First-principles data

crystal & symmetry & system & theory & average displacement of first-nearest-neighbor atoms away from the defect site [Å] & largest displacement magnitude among host-lattice atoms [Å] \\
\hline
trigonal Ti$_2$TaRu$_6$Al$_3$ & P-3m1 & neutral $\mathrm{V_{Ti}}$, 36-atom supercell & r²SCAN & -0.070 & 0.150 \\
tetragonal MoFeNi$_{14}$ & P4/mmm & neutral $\mathrm{V_{Ni}}$ (site 5 of 5), 32-atom supercell & PBEsol & -0.030 & 0.090 \\
Sc3Ir3BGe2 & P31m & neutral Ge-on-Ir antisite, 27-atom cell & r²SCAN & 0.365 & 0.784 \\
Au4Cu3 & I4/mmm & neutral Cu vacancy (13-fold site), 35-atom cell & r²SCAN & -0.065 & 0.215 \\